A Pt_In center in wurtzite indium mononitride was studied in DD-RSH-CAM, where its nearest-neighbour Pt–N distance, charge state +3 equals 1.94 Å, its Pt dopant offset from the lattice site at q = +3 equals 0.03 Å, its nearest-neighbour Pt–N distance, charge state +2 equals 1.98 Å, its Pt dopant offset from the lattice site at q = +2 equals 0.04 Å, its nearest-neighbour Pt–N distance, charge state +1 equals 2.04 Å and its Pt dopant offset from the lattice site at q = +1 equals 0.05 Å.

A Pt_Al center in monoclinic yttrium aluminum nitride YAl3N4 (space group Cm, #8) (alloy with ordered site occupancy, 2a crystallographic site with 4 adjacent nitrogen atoms, 1.95 Å away on average) was studied in r2SCAN meta-GGA, where its nearest-neighbour Pt–N distance, charge state -1 equals 2.00 Å, its Pt dopant offset from the lattice site at q = -1 equals 0.64 Å, its nearest-neighbour Pt–N distance, charge state -2 equals 2.10 Å, its Pt dopant offset from the lattice site at q = -2 equals 0.73 Å, its nearest-neighbour Pt–N distance, charge state -3 equals 2.09 Å and its Pt dopant offset from the lattice site at q = -3 equals 0.85 Å.